Calculated properties

crystal & symmetry & case & method & remark & surface formation energy [J m-2] \\
\hline
BeAl$_{2}$Se$_{4}$ & Fd$\bar{3}$m, No. 227 & (2 1 1) slab & DFT-r2SCAN & perhaps lowered by a distortion & 0.3 \\
BeS3 & I-43m & (100) surface & DFT-r2SCAN & - & 0.5 \\
rhombohedral LaGaO$_{3}$ & R$\bar{3}$c, No. 167 & (12$\bar{3}$2) slab & DFT-r2SCAN & - & 1.2 \\
ZnGa2TiN4 & I-42m & (110) surface & DFT-r2SCAN & - & 1.9 \\
AlSi$_{2}$ON$_{3}$ & P6$_{3}$/m, No. 176 & (10$\bar{1}$0) slab & DFT-r2SCAN & - & 2.6 \\
FeNi$_{2}$ & Cmmm, No. 65 & (0 0 1) slab & DFT-r2SCAN & - & 2.6 \\
CaYPS & R3m, No. 160 & (10$\bar{1}$4) slab & r2SCAN+rVV10 & - & 0.8 \\
AgPb$_{2}$IO$_{6}$ & Pa$\bar{3}$, No. 205 & (2 2 1) slab & r2SCAN+U & perhaps lowered by a distortion & 0.6 \\
TlSn$_{2}$Br$_{5}$ & Pna2$_{1}$, No. 33 & (2 1 0) slab & r2SCAN+rVV10 & - & 0.2 \\
Ag$_{2}$PdO$_{3}$ & Cm, No. 8 & (0 1 0) slab & DFT-r2SCAN & - & 1.1 \\
scheelite-type PbWO$_{4}$ & I4$_{1}$/a, No. 88 & (0 0 1) slab & r2SCAN+U & - & 0.3 \\
Mg$_{3}$Cd$_{3}$In & R3, No. 146 & (11$\bar{2}$0) slab & DFT-r2SCAN & - & 0.6 \\